r2SCAN+rVV10 gives Ca3La3YS8 in R-3m, no. 166 a permittivity at 633 nm (ε1) of 3.5 and a permittivity at 633 nm (ε2) of 1.2. r²SCAN predicts that Sr2IrPt3Sn4 in P-4m2, no. 115 has a permittivity at 633 nm (ε1) of -8.9 and a permittivity at 633 nm (ε2) of 14.